Simulation summary

At the RPBE level, Mg substituting for Cu at the (112)[1-10] symmetric tilt grain boundary in θ-CuAl2 (1.21 solute atoms per nm²) (remark: not checked against measurements; may include another fault beside the boundary; a lower structure may exist) shows a segregation energy from the same sort of site in bulk CuAl2 (negative if bound) (most stable site) of -0.85 eV.

At the r2SCAN+rVV10 level, the band of the Ga-O stretch of OH bonded to Ga and In (one mode per cell) at the reacting site after the step O-SiH2(NHtBu)* + H2O → O-SiH2(OH)* + tBuNH2 (earlier: SiH2(NHtBu)2 binds at O-H and loses NHtBu as tBuNH2) on amorphous InGaZnO4 with a surface OH density of 6.9 nm⁻² (supercell cross-section 1.2 nm²) (remark: such values missed their lab check in r2SCAN+rVV10; one small patch, and a learned potential made the glass; the product may have lower forms) shows a harmonic wavenumber of 549 cm-1 and a harmonic wavenumber with D in place of H of 518 cm-1.

According to LAK on r2SCAN geometries, a Zn atom (bonded to 4 O; 3.51 Å from the defect) at interstitial H (charge -1; as H on metal; nearest metals Zn at 1.7 Å, Zn at 1.9 Å, In at 2.3 Å, Zn at 2.5 Å and Zn at 3.1 Å) in amorphous mixed oxide of indium, gallium and zinc in the atomic proportions 5:1:6 (remark: such values missed their lab check; a learned potential made the glass; usually not the lowest form at this charge; includes a lasting rearrangement of the glass) has a quadrupole coupling C_Q of ⁶⁷Zn of 21.1 MHz.

According to ωB97M-V/SMD//B3LYP-D4, the aqueous cleavage of the Sn-O bond of Sn(OH)3-OSn(OH)3 (a cluster model of SnO2) by HF2⁻ (6 further explicit waters, etchant at 1 mol/L, a path on which the metal first binds the new group) (remark: this method missed its lab check; no saddle was found, so a constrained structure stands in for it; includes the metal's uptake of water; the metal may hold too few waters; forms with a further bridge, which can be much lower, were left out) has a Gibbs energy of the fourth transition state relative to the separated reactants (Sn-O breaks, 25 °C) of -108.9 kJ/mol.

At the DFT-PBEsol level, (Ga, Ta) co-doped SrZrO3 perovskite (1 Ga and 1 Ta on Zr sites per 8 f.u.) (stress-free P-1 structure, most stable ordering found, pseudocubic frame with a ≤ b ≤ c) (remark: the same calculation in r2SCAN+rVV10 missed its lab check) shows a soft-mode frequency along a of 86 cm-1, a soft-mode frequency along b of 156 cm-1, a soft-mode frequency along c of 139 cm-1, a soft-mode share of the ionic permittivity along a of 0.10, a soft-mode share of the ionic permittivity along b of 0.12 and a soft-mode share of the ionic permittivity along c of 0.18.

At the DFT (r2SCAN) level, a single Sb impurity in hydrogenated a-SiC with 42% H (charge +1 e, most stable site in each amorphous cell, cell-averaged) (remark: this method missed its lab check; the glass is a bond-switching model) shows a distance from Sb to its nearest atom of 1.82 Å.

According to HSE06 on r2SCAN geometries, an O atom (bonded to 3 In and 1 Zn; 3.41 Å from the defect) at interstitial H (charge -1; as a hydroxyl; nearest metals Zn at 2.5 Å, Zn at 2.6 Å, In at 2.7 Å, In at 2.7 Å and In at 2.8 Å) in a-InZnO (In:Zn = 5:1) (remark: such values missed their lab check; a learned potential made the glass; it may ionize in a larger cell; metals trap two of the electrons, and in HSE06 such forms are almost never as stable as charge +1) has a quadrupole coupling C_Q of ¹⁷O of -1.02 MHz.

At the HSE06 at r2SCAN's lattice level, O_i-Hf_La in hexagonal La2O3 [P-3m1] (charge -1, C3 but nearly C3v symmetry, local vibrational mode: the highest of 4, an asymmetric Hf-O-O stretch) (remark: its lab check passed, but had no case like this; the structure may be metastable in r2SCAN) shows a harmonic wavenumber of 751 cm-1.

At the HSE06 on r2SCAN geometries level, an O atom (bonded to 2 In and 1 Zn; 3.85 Å from the defect) at an O vacancy holding one H (charge -1; as H on metal; the missing O was bonded to 4 In; nearest metals In at 1.8 Å, In at 1.9 Å, In at 2.1 Å, In at 2.8 Å and Ga at 3.7 Å) in amorphous mixed oxide of indium, gallium and zinc in the atomic proportions 5:1:3 (remark: such values missed their lab check; a learned potential made the glass; it may ionize in a larger cell; metals trap two of the electrons, and in HSE06 such forms are almost never as stable as charge +1) shows a quadrupole coupling C_Q of ¹⁷O of 3.29 MHz.

At the HISS level, V_O with added F near the a-Al2O3/a-SiO2 interface (2.6 Å deep in a-Al2O3, measured from interface 1) (remark: one site in one model; includes a wider rearrangement of the stack; not checked against measurements) shows a binding energy (positive if bound) relative to a free F atom (charge -1 before and after) of 7.34 eV and a binding energy (positive if bound) relative to a free F atom (Fermi level at the CBM of amorphous Al2O3) of 6.68 eV.

At the DD-r2SCAN level, S_Ge-B_Ge in Ge (total magnetic moment 0 μB for q = +1 and 1 μB for q = 0) (remark: such values missed their lab check) shows a vertical emission energy if radiative (electron capture at charge +1) of 0.32 eV, a vertical photoionization energy (electron release from charge 0) of 0.66 eV and a vertical photoionization energy (hole release from charge +1) of 0.38 eV.

At the transition-state theory on RPBE with PBEsol's prefactor level, a single Cr adatom on Pd(100) (remark: the same calculation in r2SCAN+rVV10 missed its lab check on barriers; the slab's magnetism may be an artefact; the prefactor is assumed, and may be tenfold off) shows a rate per path of exchange with a surface atom (25 °C) of 8e+06 s⁻¹, a rate per path of exchange with a surface atom (100 °C) of 1.1e+08 s⁻¹, a rate per path of exchange with a surface atom (250 °C) of 2.3e+09 s⁻¹ and a rate per path of exchange with a surface atom (400 °C) of 1.3e+10 s⁻¹.